Calculated properties

According to r2SCAN, Ni_Ga× in intermetallic CaNi2Ga (#194) (32-atom cell, from the pure elements) has a formation energy E_f of 1.35 eV.
According to HISS+SOC, the (110) surface plane of sodium strontium arsenide NaSrAs (#216) (15.1 Å film) has an ionization potential of 3.96 eV.
According to PBEsol, V_Al× (next to 6 Al, 3 Hf and 3 Nb) in hafnium niobium aluminum carbide Hf5NbAl2C4 (#156) (36-atom cell) has an electronic DOS in a window of about ±0.4 eV centered on the Fermi energy of 0.359 states/eV per atom.
At the PBEsol level, the (100) surface plane of scandium titanium tin oxide Sc2Ti2Sn2O (#139) (10.3 Å film) shows a workfunction of 3.70 eV.
According to HSE06, the (100) surface of Ba2CaS3 (Immm) (8.6 Å film) has an ionization potential of 4.60 eV.
At the HSE06 level, the intermetallic Fe2Ni5(001) surface (#15) (12.7 Å film) (remark: doubtful: it includes the strain energy of another functional's geometry) shows a γ_surf of 2.07 J/m^2.
According to vdW-DF-cx, the titanium niobium germanide Ti2NbGe2 (#127) has an electronic DOS in a window of about ±0.4 eV centered on the Fermi energy of 0.556 states/eV per atom.
At the optB88-vdW level, intermetallic Ru7Ir5 (#156) shows an electronic DOS in a window of about ±0.4 eV centered on the Fermi energy of 0.894 states/eV per atom.
According to HSE06, the barium titanium oxide Ba6TiO8 (#225) (remark: doubtful: two programs disagree under PBEsol) has a formation energy from the elements of -2.75 eV atom⁻¹.
According to r2SCAN, V_Ni× in intermetallic Ba2PtNi (#160) (28-atom cell) has an average nearest-neighbor outward relaxation at the defect site of 0.214 angstrom and a largest host-atom relaxation distance of 0.214 angstrom.
According to r2SCAN, the (11-20) surface plane of cesium copper antimonide Cs5CuSb2 (#166) (12.7 Å film) (remark: doubtful: a label or description may not fit the structure that was computed) has a calculated band-gap energy of 0.61 eV.
According to HSE06, Te_Sb in ordered GaP0.75Sb0.25 (#1) (1 in 4) has an energy of substitution of 0.70 eV.
At the PBEsol level, the intermetallic MgScZnIn(110) surface (#216) (7.2 Å film) shows a γ_surf of 1.00 J/m^2.
According to PBEsol, B2 osmium monosilicide has an electronic DOS in a window of about ±0.4 eV centered on the Fermi energy of 0.157 states/eV per atom.
At the r2SCAN+D3(BJ) level, Sn_Ga (site 1 of 3) in As2Ga5InP4 (#21) (1 in 10) shows a calculated largest gap near E_F of 1.048 eV and a calculated HOMO-LUMO energy gap ΔE_HL of 0.000 eV.
At the HSE06 level, Cd_Zn in silver zinc tin telluride Ag2ZnSnTe4 (#121) (1 in 4) shows a calculated largest gap near E_F of 0.440 eV and a calculated HOMO-LUMO energy gap ΔE_HL of 0.440 eV.
At the r2SCAN level, Ir_Rh in rhodium (1 in 27) shows an a of 3.806 angstrom, an average distance from the dopant site to its 12 nearest neighbors of 2.686 angstrom and a ΔV_atom/V_atom of 0.138 %.
At the PBEsol level, intermetallic CaCuPd3Zn2 (#42) shows an electronic DOS in a window of about ±0.4 eV centered on the Fermi energy of 0.362 states/eV per atom and an energy of mixing ΔE_mix (reference states: CaCu4Zn2 and CaPd4Zn2, both in space group I4/mmm) of -34.24 meV per atom.
According to HSE06, the scandium niobate(100) surface (#12) (12.3 Å film) has an ionization potential of 8.56 eV.
According to r2SCAN+D3(BJ), Ga_Sn in HfS2Se2Sn (#164) (1 in 4) has an a of 3.684 angstrom, a unit cell dimension c of 11.75 angstrom, an average distance from the dopant site to its 6 nearest neighbors of 2.500 angstrom and a ΔV_atom/V_atom of -3.901 %.
At the PBEsol level, the (100) surface of Ni2MnGa (I4/mmm) (3.7 Å film) shows a workfunction of 4.37 eV.
According to PBEsol, TiCo3Al2 (Cmmm) has a magnetic moment of 0.15 μB per atom.
According to r2SCAN, the intermetallic NbW2Mo4(100) surface (#69) (6.3 Å film) has a workfunction of 3.93 eV.
At the HISS level, the (110) surface plane of titanium vanadium gallium sulfide Ti2V2GaS8 (#44) (4.8 Å film) shows an E_vac − E_CBM of 4.68 eV.